Computed values

Formula; Space group; System; Functional; Remark; Result
MgHf4InC2; P-6m2, No. 187; Hg atom occupying an In lattice site, 1/4 substitution; vdW-DF3-opt2; -; DOS within ~0.4 eV of EF 0.526 states/eV per atom
Ti6TaIn5; Cmmm, No. 65; -; r2SCAN meta-GGA; -; formation energy -0.20 eV per atom
Gd7RuI12; R-3; La substituting for Gd (6-fold site), 1 in 14; DFT (PBEsol); -; substitution energy -0.04 eV
Pd5O8; F-43m, No. 216; -; WC; -; calculated bandgap 0.23 eV
BaCo2S3; Cmcm; Cl substituting for S (4-fold site), 1 in 12; r2SCAN meta-GGA; -; "lattice constant a 8.549 angstrom; unit cell dimension b 10.87 angstrom; lattice parameter c 5.444 angstrom; ⟨d⟩ from the doped site to its 4 NNs 2.490 angstrom; atomic volume change ΔΩ/Ω0 0.123 %"
LaIr2B2N; I4/mmm, No. 139; Rh atom occupying an Ir lattice site, 1/10 substitution; HSEsol; -; DOS within ~0.4 eV of EF 0.114 states/eV per atom
Cd4Zn3S6Se; R3m, No. 160; neutral native Cd interstitial, simulation box of 42 atoms; HSE06 hybrid DFT; -; maximum displacement of a host atom from its unrelaxed position 2.201 angstrom
NiCu4Al2(0 1 0); Cm, No. 8; 3.6 Å thick film; r2SCAN meta-GGA; -; workfunction 4.45 eV
Ag7AuAlGeSb; Cm, No. 8; -; r2SCAN+rVV10; doubtful: it includes the strain energy of another functional's geometry; mixing energy relative to Ag7AuAl2Sb and Ag7AuGe2Sb in the Cm structure 1.738 meV atom⁻¹
ScPt2Zn3; P6/mmm, No. 191; neutral Sc antisite on the Zn site, simulation box of 36 atoms; r2SCAN+SOC; -; DOS within ~0.4 eV of EF 0.454 states/eV per atom
Nb12InAl3; Pmmm; neutral Nb vacancy (site 4 of 5), 32-atom cell; r2SCAN meta-GGA; -; DOS within ~0.4 eV of EF 1.058 states/eV per atom
Ti2As; I4/mmm; -; PET-OMat-S (machine-learned potential); -; V/N 16.1 A^3/atom
Y3C; Immm, No. 71; Ca atom occupying an Y lattice site (site 1 of 2), 1/27 substitution; r2SCAN+SOC; -; DOS within ~0.4 eV of EF 1.003 states/eV per atom
Pd6Ag2B(1 1 1); Fm-3m, No. 225; 18.5 Å thick film; r2SCAN meta-GGA; doubtful; DOS within ~0.2 eV of EF 0.430 states/eV per atom
Sr2Rh4Sn3Sb; C222, No. 21; Pb atom occupying a Sn lattice site (5-fold site), 1/9 substitution; DFT (PBEsol); -; DOS within ~0.4 eV of EF 0.559 states/eV per atom
Y2Cu3AlGa; Cm; -; r2SCAN meta-GGA; -; "crystal density 6.130 g/cm3; mean nearest-neighbor separation 2.601 angstrom; lattice constant a 10.42 angstrom; unit cell dimension b 4.123 angstrom; lattice parameter c 6.449 angstrom; angle β between the conventional lattice vectors a and c 114.6 degrees"
Pt5Se8Te2; P3m1, No. 156; Sb atom occupying a Se lattice site (site 5 of 8), 1/24 substitution; r2SCAN+D3(BJ)+SOC; -; DOS within ~0.4 eV of EF 0.275 states/eV per atom
NbAsSe5; -; Mo atom occupying a Nb lattice site in a sheet, 1/4 substitution; TM; -; DOS within ~0.4 eV of EF 0.321 states/eV per atom
In3GaAs3Sb; Pm, No. 6; Hf atom occupying an In lattice site (next to 2 As and 2 Sb), 1/12 substitution; SOGGA; -; calculated highest occupied to lowest unoccupied eigenvalue gap 0.000 eV
TiW2CrN2; P4mm, No. 99; -; GAM; -; DOS within ~0.2 eV of EF 0.325 states/eV per atom
MAX-phase Ti2AlN; -; P atom occupying a N lattice site, 1/8 substitution; r2SCAN meta-GGA; -; DOS within ~0.4 eV of EF 0.434 states/eV per atom
MgAuSb(1 1 0); F-43m, No. 216; 13.7 Å thick film; DFT-LDA; -; workfunction 4.26 eV
CaPd4P2; P42/mnm; (001) surface, 9.2 Å film; r2SCAN+D3(BJ); -; calculated bandgap 0.00 eV
LaAuSb; P63/mmc; Sn substituting for Sb, 1 in 12; r2SCAN meta-GGA; doubtful; substitution energy 0.61 eV